Simulation summary

Calculations on tetragonal Mo2P (I4/mcm, No. 140) with HSE06 yield an average DOS within approximately ±0.4 eV of the Fermi level of 0.508 states/eV per atom.